Computed values

Compound	Space group	Method	Result
BaZnOTe	P3m1	DFT (LDA)	mh* (harmonic average over directions) 0.270 mₑ
AuSiAs	R3m	DFT-PBEsol	mh* (harmonic average over directions) 0.249 mₑ; GH 31.53 GPa; E_Hill 82.47 GPa; elastic modulus C11 103.0 GPa; elastic modulus C12 23.70 GPa